Computed values

## interstitial H near the interface of Si3N4 on the polar faces of Al0.25Ga0.75N, 1.2 Å into the Al0.25Ga0.75N from interface 1, the metal face, (0001), of Al0.25Ga0.75N against Si3N4, bonded to 1 N at charge +1, bonded to 2 Al + 1 Ga at charge -1
TASK results
remark: one site in one model; a metastable level in HSE06; the H stays a proton, with its electrons on the stack's own atoms; the same calculation in HSE06 missed its lab check
energy of the +1/0 transition level relative to the valence-band edge of Al$_{0.25}$Ga$_{0.75}$N: 3.48 eV

## V_O near the Al$_{2}$O$_{3}$/Al$_{0.25}$Ga$_{0.75}$N(0001) interface, 2.9 Å into the amorphous Al2O3 from interface 2, the N face, (000-1), of Al0.25Ga0.75N against Al2O3, at a site bonded to 3 Al
r2SCAN results
remark: one site in one model; a metastable level in HSE06; the same calculation in HSE06 missed its lab check
energy of the +1/0 transition level relative to the valence-band edge of Al$_{0.25}$Ga$_{0.75}$N: 1.10 eV

## Ga dangling bond (backed by three N) with Si in place of the Ga near the interface of SiO2 on the polar faces of Al0.25Ga0.75N, 0.6 Å into the Al0.25Ga0.75N from interface 1, the metal face, (0001), of Al0.25Ga0.75N against SiO2
HSE06 results
remark: one site in one model; this method missed its lab check
energy of the +1/0 transition level relative to the valence-band edge of Al$_{0.25}$Ga$_{0.75}$N: 2.91 eV